[rev-vdW-DF2] (101)-oriented alpha-cristobalite SiO2 with 4.9 Q3 Si-OH surface sites per nm², band of the antisymmetric Hf-N stretch of N bonded to two C and Hf (mixed with the rock of CH3 bonded to N; symmetric N-C stretch of CH3 bonded to N; one mode per cell) at the reacting site after the step Mg-O-H* + Hf(NMe2)4 → Mg-O-Hf(NMe2)3* + HNMe2 (earlier: MgCp2 binds at O-H and loses Cp as CpH, then H2O replaces the grafted group's Cp with OH, releasing CpH), cell area 1.6 nm² (remark: the product may have lower forms): average interatomic distance in the bonds that stretch = 2.037 angstrom